Calculated properties

thermal ALD of Mo2N on Mo/N-terminated β-Mo2N(001) from Mo((CH3)3CN)2(N(CH3)2)2, then H2, then NH3, doses: 10 Pa for 2 s then 100 Pa for 10 s then 100 Pa for 10 s, with 5 s purges / a mean-field microkinetic model on rev-vdW-DF2 (worse than guessing on published processes) (remark: this model missed its lab check; the model lacks some of a nitride's states, so a lack of growth may be false; the model has no sink for the precursor's carbon, so any that stays limits growth; saturation is unsure, as dense layers rebuild the surface; self-limited growth, off the film's composition, with solid C favoured) / net GPC (Mo, 400 °C): 0.29 atoms/nm² / net GPC (N, 400 °C): 0.29 atoms/nm²
thermal ALD of Mo on Mo(110) from MoO2Br2, then chd, doses: 10 Pa for 2 s then 100 Pa for 10 s, with 5 s purges, chd: 1,3-cyclohexadiene / a mean-field microkinetic model on r2SCAN+rVV10//rev-vdW-DF2 (worse than guessing on published processes) (remark: this model missed its lab check; saturation is unsure, as dense layers rebuild the surface; no growth of Mo, with solid MoO2 favoured; that may be false, as this functional puts deposition too far uphill) / net GPC (Mo, 300 °C): 0.00 atoms/nm²